DFT results

harmonic transition-state theory on RPBE//rev-vdW-DF2 run on CH2C* → CH2* + C* on Ni(111) finished: lg(k_fwd/s⁻¹) at 200 °C = -5.0, lg(k_fwd/s⁻¹) at 300 °C = -1.9, lg(k_fwd/s⁻¹) at 400 °C = 0.3, base-10 logarithm of the per-site reverse rate constant in s⁻¹ at 300 °C and unit coverages = 6.1
harmonic transition-state theory on rev-vdW-DF2 run on Ru–ligand bond scission in Ru(CH3CH(CH2)CH3)Cl3* giving RuCl3* + CH3CH(CH2)CH3* over Al-terminated RuAl(100) (remark: this method missed its lab check on barriers) finished: lg(k_fwd/s⁻¹) at 200 °C = 0.6, lg(k_fwd/s⁻¹) at 300 °C = 2.8, lg(k_fwd/s⁻¹) at 400 °C = 4.3
harmonic transition-state theory on r²SCAN+rVV10//rev-vdW-DF2 run on the reaction cyclo[C(CHC)CHCHCHCH]* → CHCHCHCHCCHC* on Rh(111) (remark: the same calculation in rev-vdW-DF2 missed its lab check on barriers; the slab's lower magnetic state isn't used) finished: lg(k_fwd/s⁻¹) at 200 °C = 0.9, lg(k_fwd/s⁻¹) at 300 °C = 3.1, lg(k_fwd/s⁻¹) at 400 °C = 4.5, log10 k_r (s⁻¹) for the reverse reaction at 300 °C = 4.9
harmonic transition-state theory on optB88-vdW//rev-vdW-DF2 run on elementary step *Al(CH3) + *H → *Al + *CH4 over Mo(321) (remark: the same calculation in rev-vdW-DF2 missed its lab check on barriers; a lower path, on which other bonds change too, may exist) finished: log10 k_fwd (s⁻¹ per site, unit coverages) at 200 °C = -6.1, log10 k_fwd (s⁻¹ per site, unit coverages) at 300 °C = -2.6, log10 k_fwd (s⁻¹ per site, unit coverages) at 400 °C = -0.1, base-10 logarithm of the per-site reverse rate constant in s⁻¹ at 300 °C and unit coverages = 0.6
harmonic transition-state theory on r²SCAN+rVV10//rev-vdW-DF2 run on reaction Ti(CH3CH(CH3)O)3(NH2)* + H* → Ti(CH3CH(CH3)O)2(NH2)* + CH3CH(CH3)OH* on N/Ti-terminated TiN(100) (remark: the same calculation in rev-vdW-DF2 missed its lab check on barriers; the saddle is only one stage's, and another may be higher; DFT didn't follow the whole path) finished: log10 k_fwd (s⁻¹ per site, unit coverages) at 200 °C = -10.7, log10 k_fwd (s⁻¹ per site, unit coverages) at 300 °C = -6.4, log10 k_fwd (s⁻¹ per site, unit coverages) at 400 °C = -3.3, base-10 logarithm of the per-site reverse rate constant in s⁻¹ at 300 °C and unit coverages = 9.5
harmonic transition-state theory on RPBE//rev-vdW-DF2 run on dissociation of adsorbed SiCl3CH3 into adsorbed CH3 and SiCl3 on the Si-terminated Mo3Si(110) surface (remark: only an estimate, as no saddle converged; further bonds break past the saddle; the reactant is unbound in this method, so this means little) finished: lg(k_fwd/s⁻¹) at 200 °C = -7.3, lg(k_fwd/s⁻¹) at 300 °C = -3.8, lg(k_fwd/s⁻¹) at 400 °C = -1.3
harmonic transition-state theory on rev-vdW-DF2 run on reaction C2H2* → 2 CH* on Si-terminated hexagonal MoSi2(10-11) (remark: this method missed its lab check on barriers; a much lower path may exist) finished: lg(k_fwd/s⁻¹) at 200 °C = -2.9, lg(k_fwd/s⁻¹) at 300 °C = 0.0, lg(k_fwd/s⁻¹) at 400 °C = 2.0, base-10 logarithm of the per-site reverse rate constant in s⁻¹ at 300 °C and unit coverages = 0.8, log₁₀ of the surface reaction probability per collision from the gas phase at 300 °C = 0.0
harmonic transition-state theory on optB88-vdW//rev-vdW-DF2 run on the reaction Ir(C2H4)2(Cp)* → Ir(C2H4)(Cp)* + C2H4* on Ir(211) (remark: the same calculation in rev-vdW-DF2 missed its lab check on barriers; it probably has a faster way to split) finished: lg(k_fwd/s⁻¹) at 200 °C = 9.6, lg(k_fwd/s⁻¹) at 300 °C = 10.4, lg(k_fwd/s⁻¹) at 400 °C = 11.0, base-10 logarithm of the per-site reverse rate constant in s⁻¹ at 300 °C and unit coverages = -6.1, log₁₀ of the surface reaction probability per collision from the gas phase at 300 °C = 0.0
harmonic transition-state theory on r²SCAN+rVV10//rev-vdW-DF2 run on dissociation of adsorbed AlClI into adsorbed AlCl and I on the Al/Rh-terminated RhAl(110) surface (remark: the same calculation in rev-vdW-DF2 missed its lab check on barriers; a pose with a barely broken bond is lower; DFT didn't follow the whole path) finished: lg(k_fwd/s⁻¹) at 200 °C = 12.2, lg(k_fwd/s⁻¹) at 300 °C = 12.2, lg(k_fwd/s⁻¹) at 400 °C = 12.2
harmonic transition-state theory on optB88-vdW//rev-vdW-DF2 run on cleavage of fluorine from surface-bound SiFI3, with SiI3 and F both staying adsorbed, on NbSi2(10-12) terminated by silicon (remark: the same calculation in rev-vdW-DF2 missed its lab check on barriers; the path may rise further; only an estimate, as no saddle converged) finished: lg(k_fwd/s⁻¹) at 200 °C = 9.3, lg(k_fwd/s⁻¹) at 300 °C = 9.9, lg(k_fwd/s⁻¹) at 400 °C = 10.3, base-10 logarithm of the per-site reverse rate constant in s⁻¹ at 300 °C and unit coverages = 2.1, log₁₀ of the surface reaction probability per collision from the gas phase at 300 °C = -0.8
harmonic transition-state theory on optB88-vdW//rev-vdW-DF2 run on reaction Mo((CH3)3CN)2N* → Mo((CH3)3CN)N* + (CH3)3CN* on Mo/N-terminated β-Mo2N(001) (remark: the same calculation in rev-vdW-DF2 missed its lab check on barriers; the program warned about an electronic state; the saddle has no imaginary mode on a rigid slab) finished: lg(k_fwd/s⁻¹) at 200 °C = 3.6, lg(k_fwd/s⁻¹) at 300 °C = 5.1, lg(k_fwd/s⁻¹) at 400 °C = 6.2, base-10 logarithm of the per-site reverse rate constant in s⁻¹ at 300 °C and unit coverages = 6.2
harmonic transition-state theory on RPBE//rev-vdW-DF2 run on dissociation of adsorbed CH3CH2CH2 into CH3CH2CH* and H* on Si-terminated C54 TiSi2(111) finished: lg(k_fwd/s⁻¹) at 200 °C = 4.0, lg(k_fwd/s⁻¹) at 300 °C = 5.6, lg(k_fwd/s⁻¹) at 400 °C = 6.7, base-10 logarithm of the per-site reverse rate constant in s⁻¹ at 300 °C and unit coverages = 9.7